Simulation summary

With MEAM (force field), we obtain for CoCu (P6₃/mmc, hexagonal) a lowest ω_opt(Γ) (< 0 if imaginary) of 86.43 cm-1. With GGA-PBEsol, we obtain for InO₃Sc (R3c, rhombohedral) a lowest ω_opt(Γ) (< 0 if imaginary) of 139.7 cm-1, a mean electronic dielectric constant ε_∞ of 4.781, an isotropically averaged refractive index n(λ → ∞) of 2.187 and a refractive index difference n_e − n_o of -0.069. With rigid-ion Morse (force field), we obtain for zinc zirconate (R3c, rhombohedral) a lowest ω_opt(Γ) (< 0 if imaginary) of 120.3 cm-1. With DFT-LDA, we obtain for carbon (R3̄m, rhombohedral) a lowest ω_opt(Γ) (< 0 if imaginary) of 35.00 cm-1. With MACE-MPA-0 (machine-learned potential), we obtain for BaNi₂Sb₂Ti (R3m, rhombohedral) a lowest ω_opt(Γ) (< 0 if imaginary) of 69.21 cm-1. With GGA-PBE, we obtain for Bi₂Ni (C2/m, monoclinic) a lowest ω_opt(Γ) (< 0 if imaginary) of 55.20 cm-1. With GGA-PBE, we obtain for La₂NiO₆Sn (P2₁/c, monoclinic) a lowest ω_opt(Γ) (< 0 if imaginary) of 73.51 cm-1. With SevenNet-0 (machine-learned potential), we obtain for Ti3Nb3Bi2 (R32) a lowest ω_opt(Γ) (< 0 if imaginary) of 65.77 cm-1. With PBE+D3(BJ), we obtain for GeI₂LaY (R3m, rhombohedral) a lowest ω_opt(Γ) (< 0 if imaginary) of 56.40 cm-1. Calculations on AsGa₂InP₂ (Imm2, orthorhombic) with GGA-PBE yield a lowest ω_opt(Γ) (< 0 if imaginary) of 65.76 cm-1. With GGA-PBEsol, we obtain for Al₃As₅In₂ (R3m, rhombohedral) a lowest ω_opt(Γ) (< 0 if imaginary) of 34.29 cm-1. With GGA-PBEsol, we obtain for As₂Ga₅P₃ (R3m, rhombohedral) a lowest ω_opt(Γ) (< 0 if imaginary) of 51.76 cm-1.